DFT results

## gas-phase dissociation PH2(OtBu) → PH2 + OtBu
CCSD(T)//ωB97X-D3(BJ) results
remark: not checked against measurements
bond dissociation energy at 0 K: 3.38 eV